Simulation summary

HfPbRb2Se4 (P2/m, #10), constrained to the K2PbHfSe4 lattice | DFT-PBEsol | B0: 48 GPa
In2GaAl2BAs6 (P1), P1 order with 60% unlike pairs | PET-OMAD-S+D3(BJ) (machine-learned potential) | B0: 71 GPa